Computed values

LiSr2BiO [P4/mmm, tetragonal] by DFT-r2SCAN => nearest neighbours (Li–O) 2.29 Å, nearest neighbours (Sr–O) 2.56 Å, nearest neighbours (Sr–Bi) 3.44 Å
BaAgAsSe3 [C2/m] by r²SCAN+rVV10 => field gradient Vzz (As) -16.5 ×10²¹ V/m², field gradient's asymmetry (As) 0.09, quadrupole coupling size (As) 124 MHz, highest NQR line (As) 62.1 MHz